Calculated properties

Task: estimate the rev-vdW-DF2 result for the BHBr/W(110) adsorption system.
Answer: d_min(B–W), adsorbate B to surface W 2.15 Å, d_min(H–W), adsorbate H to surface W 1.96 Å, d_min(Br–W), adsorbate Br to surface W 2.90 Å, intra-adsorbate B–H bond length 1.28 Å and intra-adsorbate B–Br bond length 1.99 Å